Cs2RbMnO4 (space group Imm2) | r²SCAN+U | formation energy: -1.76 eV/atom
Cs₃Na₂Br₅ (space group Immm) | r²SCAN+rVV10 | formation energy: -1.93 eV/atom
HgZnCr₂O₈ (space group P3̄m1) | r²SCAN | formation energy: -1.50 eV/atom
RbGaPo₂ (space group I4/mcm) | r²SCAN+rVV10 | formation energy: -0.65 eV/atom
Y₂Ni₃RhP₄ (space group P4̄m2) | r²SCAN | formation energy: -1.08 eV/atom
LaCrN₂H (space group P4/mmm) | r²SCAN | formation energy: -0.95 eV/atom
IrZnIn (space group Imma) | r²SCAN | formation energy: -0.27 eV/atom
Na₃Cr₂NpSe₆ (space group C2/m) | r²SCAN | formation energy: -1.30 eV/atom
Cu₂Au (space group Pnma) | r²SCAN | formation energy: -0.04 eV/atom
TlCrWO₆ (space group P312) | r²SCAN+U | formation energy: -1.87 eV/atom
KSrFeF₆ (space group P312) | r²SCAN+U | formation energy: -3.23 eV/atom
Fe₈Ge₂B₃ (space group Pmmn) | r²SCAN | formation energy: -0.15 eV/atom
ZrFe₄Rh (space group F4̄3m) | r²SCAN | formation energy: -0.20 eV/atom
NbRh₅Pt₆ (space group Immm) | r²SCAN | formation energy: -0.25 eV/atom
C₃H₃F₃N₄ (space group P2₁/c) | r²SCAN+rVV10 | formation energy: -0.61 eV/atom
Ag₅SbS₄ (space group Immm) | r²SCAN | formation energy: -0.08 eV/atom
SrCu2Al5 (space group Immm) | r²SCAN | formation energy: -0.32 eV/atom
MnAgAu4 (space group P4/mmm) | r²SCAN | formation energy: -0.16 eV/atom
Ca2NiH4 (space group C2/c) | r²SCAN | formation energy: -0.57 eV/atom
Co₂NiZnC (space group P4/mmm) | r²SCAN | formation energy: 0.03 eV/atom
KS₃ (space group P2₁/c) | r²SCAN+rVV10 | formation energy: -0.63 eV/atom
KPu₂F₆ (space group I4/mmm) | r²SCAN+U | formation energy: -3.78 eV/atom
Nb4Mo3Ir (space group Pmmm) | r²SCAN | formation energy: -0.27 eV/atom
Ca2CeCl8 (space group C2/m) | r²SCAN+rVV10 | formation energy: -2.51 eV/atom
NiAl₂GeO₆ (space group R3) | r²SCAN+U | formation energy: -2.51 eV/atom
YScGeSe (space group R3m) | r²SCAN | formation energy: -1.51 eV/atom
LaRhPdP₂ (space group P4/nmm) | r²SCAN | formation energy: -1.10 eV/atom
SrTmNpO₆ (space group P3̄1c) | r²SCAN | formation energy: -3.22 eV/atom
Ba₂AgGe₂Si (space group Fmmm) | r²SCAN | formation energy: -0.58 eV/atom
MgZrPt2 (space group Fm-3m) | r²SCAN | formation energy: -1.03 eV/atom
GaBi (space group Fmmm) | r²SCAN+rVV10 | formation energy: 0.17 eV/atom
Pd₁₅Sn₄Sb (space group P4/mmm) | r²SCAN | formation energy: -0.48 eV/atom